When the aqueous conversion of [Fe(C2H3N3)(H2O)5]³⁺ (octahedral, sextet, ligand bound by 1 ring N, protonated at ring N) to [Fe(C2H4N3)(OH)(H2O)4]³⁺ (octahedral, sextet, ligand bound by 1 ring N, protonated at ring N ×2) (balanced by liquid water; ligand, in any protonation state: 1,2,4-triazole) is calculated with LC-ωPBE-D3(BJ)/SMD//B3LYP-D4 with no outer waters (remark: not checked against measurements), the standard Gibbs energy change at 25 °C is 3.4 kJ/mol.